First-principles data

| compound | symmetry | case | theory | remark | result |
|---|---|---|---|---|---|
| a Se vacancy near the interface of h-BN on monolayer WSe2 | - | 1.6 Å into the monolayer WSe2 from interface 2, at a site bonded to 3 W | HSE06+D3(BJ) | one site in one model | net spin moment of the cell at charge -2 0.00 μ_B; shortest W···W separation across the vacancy, charge state -2 3.19 Å |
| Heusler LuPd₂Sn | - | geometry optimized at the r²SCAN level | r2SCAN + Boltzmann transport with a constant mean free path | not checked against measurements | relative resistivity change in a transverse magnetic field (orbital effect, averaged over three axes, B times mean free path of 100 T nm) 1.2 %; relative resistivity change in a transverse magnetic field (orbital effect, averaged over three axes, B times mean free path of 1000 T nm) 35 %; three-axis-averaged longitudinal orbital magnetoresistance at Bλ = 100 T·nm 0.89 %; three-axis-averaged longitudinal orbital magnetoresistance at Bλ = 1000 T·nm 23 % |
| aqueous cleavage of the Si-O bond of SiF2-O in the ring SiF2O(SiH2O)4 (a cluster model of SiO2) by F⁻ | - | associative pathway, 3 additional explicit waters, etchant concentration 1 mol/L | r2SCAN-D4/SMD//B3LYP-D4 | this method missed its lab check | ΔG‡ at 25 °C (maximum rise in G from the reactants or any prior minimum) 35.5 kJ/mol; base-10 logarithm of the per-bond Eyring rate in s⁻¹ at 25 °C and an etchant concentration of 1 mol L⁻¹ 6.6 |
| (2×1) phase of Cl-capped Si(001) | - | reaction BH3(g) + Cl* → BH2* + HCl(g) (exchange with a surface group; the two bonds swap partners) at a surface Ge atom next to Si, calculated in a cell of 2.36 square nanometers | r2SCAN+rVV10 | its k-points omit Γ, so the gap may be too wide | top of the slab's occupied states referenced to vacuum before the step -6.40 eV; position of the initial slab's lowest empty electronic state relative to E_vac -4.56 eV; highest occupied level of the slab relative to the vacuum level after the reaction and removal of any gaseous product -6.30 eV |
| cleavage of the Si–O bond of Si(OH)₂F-OH by HF in the presence of H₃O⁺ in water | - | microsolvated by 3 additional H2O, c(preassociated etchant) = 1 mol/L, associative path | ωB97M-V/SMD//B3LYP-D4 | this method missed its lab check; the change with temperature is unreliable | ΔG‡ at 80 °C (maximum rise in G from the reactants or any prior minimum) 57.0 kJ/mol; log10 of the Eyring rate constant per bond (s⁻¹) at 80 °C and 1 M preassociated etchant 4.4 |
| Br/Cu(100) with 7.9 Br atoms nm⁻² adsorbed on the originally clean surface | - | simulation cell with a 1.01 nm² cross-section parallel to the surface | r2SCAN+rVV10 | from a provisional projection | bond-averaged Br-Cu ICOHP for added Br atoms with Cu coordination number 4 -0.97 eV; average Br–Cu ICOBI of added Br atoms coordinated to 4 Cu 0.14 |
| carborundum (SiC) | F4̄3m | struck C lattice atom, one simulation of a primary knock-on atom with 4 bonds to silicon, 0 K cell of 184 atoms, launched with 46.9 eV roughly 3° off [1̄1̄1̄] and 3° from head-on toward a bonded neighbor, launch line passing 0.1 Å from the silicon atom 1.9 Å ahead | r2SCAN molecular dynamics | - | E_kin of the PKA at 2.46 fs 34.22 eV; E_kin of the PKA at 3.31 fs 19.58 eV; E_kin of the PKA at 4.78 fs 0.70 eV; E_kin of the PKA at 7.37 fs 9.71 eV; E_kin of the PKA at 11.27 fs 13.24 eV; E_kin of the PKA at 15.88 fs 12.13 eV |
| negative-ion formation pathway Ni(OAc) + e⁻ → OAc⁻ + Ni in the gas phase | - | - | r2SCAN-D4//ωB97X-D3(BJ) | not checked against measurements; an electronic state is unsure | thermochemical reaction threshold ΔE(0 K) 0.83 eV |